Relaxed structures from a DFT study of these cases:
- Pd in place of one W atom 1.2 Å below the Si-terminated tetragonal WSi2(112) surface
- Pd in place of one W atom 3.1 Å below the Si-terminated tetragonal WSi2(112) surface
- Pd in place of one W atom 5.1 Å below the Si-terminated tetragonal WSi2(112) surface

They can include metastable forms, forms that only their symmetry keeps from distorting, and reference structures, such as a clean host or a free molecule. Many lattices were held, and may come from another functional. Learned potentials proposed many of the starting structures, and made any amorphous part.

A slab (1 Pd, 48 Si and 19 W atoms), relaxed in rev-vdW-DF2 with the first 20 atoms held:
68
Lattice="9.1245 0 0 -4.5622 9.0855 0 0 0 24" pbc="T T F"
Si 2.281 3.577 5.5
Si 6.843 3.577 5.5
Si -2.281 8.12 5.5
Si 2.281 8.12 5.5
Si 0 2.423 6.17
Si 4.562 2.423 6.17
Si 0 6.966 6.17
Si 4.562 6.966 6.17
W 2.281 1.302 6.821
W 6.843 1.302 6.821
W -2.281 5.844 6.821
W 2.281 5.844 6.821
Si 0 0.18 7.473
Si 4.562 0.18 7.473
Si 0 4.723 7.473
Si 4.562 4.723 7.473
Si 2.281 3.569 8.143
Si 6.843 3.569 8.143
Si -2.281 8.111 8.143
Si 2.281 8.111 8.143
W -0.002 2.439 8.819
W 4.565 2.439 8.82
W -0.002 6.983 8.819
W 4.563 6.983 8.819
Si 2.28 1.3 9.416
Si 6.843 1.304 9.42
Si -2.282 5.848 9.421
Si 2.28 5.846 9.402
Si 0.001 0.156 10.107
Si 4.562 0.155 10.106
Si -0.003 4.698 10.108
Si 4.566 4.699 10.109
W 2.281 3.568 10.762
W 6.843 3.577 10.774
W -2.281 8.116 10.775
W 2.282 8.107 10.787
Si 0.001 2.451 11.459
Si 4.56 2.45 11.459
Si 0.001 6.989 11.464
Si 4.56 6.989 11.464
Si 2.281 5.82 11.995
Si 2.279 1.296 12.099
Si 6.844 1.308 12.086
Si -2.28 5.843 12.114
W -0.008 0.158 12.735
W 4.569 0.16 12.734
W 0.011 4.708 12.752
W 4.551 4.706 12.756
Si 2.28 3.541 13.358
Si 6.844 3.564 13.356
Si -2.278 8.113 13.377
Si 2.279 8.16 13.399
Si 0.023 2.464 14.231
Si 4.542 2.461 14.226
Si -0.044 7.002 14.216
Si 4.612 7.005 14.21
Pd 2.285 5.879 14.513
W 6.844 1.292 14.638
W 2.281 1.272 14.665
W -2.28 5.791 14.689
Si -0.054 0.152 15.355
Si 4.608 0.151 15.352
Si 0.055 4.695 15.411
Si 4.514 4.7 15.415
Si 6.847 3.471 15.865
Si -2.311 8.055 15.916
Si 2.299 3.461 16.098
Si 2.258 8.083 16.123

A slab (1 Pd, 48 Si and 19 W atoms), relaxed in rev-vdW-DF2 with the first 20 atoms held:
68
Lattice="9.1245 0 0 -4.5622 9.0855 0 0 0 24" pbc="T T F"
Si 2.281 3.577 5.5
Si 6.843 3.577 5.5
Si -2.281 8.12 5.5
Si 2.281 8.12 5.5
Si 0 2.423 6.17
Si 4.562 2.423 6.17
Si 0 6.966 6.17
Si 4.562 6.966 6.17
W 2.281 1.302 6.821
W 6.843 1.302 6.821
W -2.281 5.844 6.821
W 2.281 5.844 6.821
Si 0 0.18 7.473
Si 4.562 0.18 7.473
Si 0 4.723 7.473
Si 4.562 4.723 7.473
Si 2.281 3.569 8.143
Si 6.843 3.569 8.143
Si -2.281 8.111 8.143
Si 2.281 8.111 8.143
W -0.001 2.437 8.819
W 4.564 2.437 8.831
W -0.001 6.983 8.826
W 4.562 6.989 8.817
Si 2.283 1.3 9.423
Si 6.841 1.301 9.423
Si -2.283 5.844 9.426
Si 2.282 5.843 9.425
Si 0 0.152 10.115
Si 4.563 0.163 10.114
Si 0.002 4.689 10.058
Si 4.563 4.704 10.113
W 2.288 3.569 10.765
W 6.84 3.571 10.771
W -2.281 8.106 10.78
W 2.281 8.108 10.779
Si 0 2.422 11.425
Si 0 7.028 11.433
Si 4.56 2.437 11.467
Si 4.564 7.005 11.468
Si 2.275 1.299 12.11
Si 6.846 1.301 12.112
Si -2.299 5.848 12.111
Si 2.309 5.85 12.099
Pd 0.023 4.711 12.601
W 4.558 0.139 12.74
W -0.003 0.197 12.748
W 4.563 4.71 12.735
Si 2.314 3.545 13.365
Si 6.802 3.551 13.364
Si -2.265 8.098 13.386
Si 2.256 8.098 13.381
Si 4.554 7.001 14.196
Si 4.56 2.48 14.257
Si -0.008 7.119 14.409
Si 0 2.366 14.506
W 2.282 1.28 14.663
W 6.834 1.278 14.662
W -2.305 5.822 14.677
W 2.279 5.819 14.657
Si 0.003 4.717 15.171
Si -0.004 0.112 15.377
Si 4.559 0.222 15.395
Si 4.559 4.759 15.365
Si 2.386 3.522 15.912
Si 6.858 3.524 15.898
Si -2.325 8.049 15.945
Si 2.304 8.041 15.943

A slab (1 Pd, 48 Si and 19 W atoms), relaxed in rev-vdW-DF2 with the first 20 atoms held:
68
Lattice="9.1245 0 0 -4.5622 9.0855 0 0 0 24" pbc="T T F"
Si 2.281 3.577 5.5
Si 6.843 3.577 5.5
Si -2.281 8.12 5.5
Si 2.281 8.12 5.5
Si 0 2.423 6.17
Si 4.562 2.423 6.17
Si 0 6.966 6.17
Si 4.562 6.966 6.17
W 2.281 1.302 6.821
W 6.843 1.302 6.821
W -2.281 5.844 6.821
W 2.281 5.844 6.821
Si 0 0.18 7.473
Si 4.562 0.18 7.473
Si 0 4.723 7.473
Si 4.562 4.723 7.473
Si 2.281 3.569 8.143
Si 6.843 3.569 8.143
Si -2.281 8.111 8.143
Si 2.281 8.111 8.143
W -0.006 2.431 8.834
W 4.568 2.431 8.834
W -0.002 6.986 8.817
W 4.564 6.985 8.819
Si 2.281 1.31 9.416
Si 6.843 1.354 9.398
Si -2.282 5.843 9.432
Si 2.282 5.818 9.389
Si 0.04 0.161 10.115
Si 4.524 0.162 10.114
Si 0.005 4.712 10.115
Si 4.559 4.712 10.114
W 2.283 3.593 10.767
W 6.843 3.558 10.777
W -2.281 8.115 10.771
Pd 2.28 8.123 10.771
Si 0 2.443 11.48
Si 4.566 2.444 11.482
Si -0.034 6.993 11.49
Si 4.598 6.993 11.491
Si 2.283 1.298 12.104
Si 6.846 1.329 12.15
Si -2.28 5.833 12.123
Si 2.283 5.801 12.139
W 0.004 0.158 12.743
W 4.564 0.158 12.74
W 0.011 4.714 12.73
W 4.555 4.712 12.732
Si 2.283 3.549 13.376
Si 6.845 3.567 13.374
Si -2.278 8.092 13.38
Si 2.282 8.11 13.433
Si 0.001 2.473 14.278
Si 4.561 2.474 14.278
Si -0.002 7.016 14.297
Si 4.561 7.016 14.298
W 2.284 1.266 14.661
W 6.847 1.282 14.68
W -2.278 5.806 14.684
W 2.284 5.822 14.666
Si -0.02 0.175 15.37
Si 4.554 0.176 15.368
Si -0.005 4.718 15.365
Si 4.544 4.715 15.367
Si 2.2 3.491 15.908
Si 6.761 3.489 15.9
Si -2.393 8.035 15.918
Si 2.171 8.032 15.963
